Simulation summary

DFT (PBE) predicts that TaNbO5 (Pm) has an enthalpy of formation of -2.77 eV/atom.

DFT (PBE) gives Mo2HfCN2 (I4/mmm) (remark: doubtful: it includes the strain energy of another functional's geometry) an enthalpy of formation of -0.41 eV/atom.